Simulation summary

r2SCAN meta-GGA run on Rb2CdFCl3 in Immm finished: theoretical Eg = 4.2 eV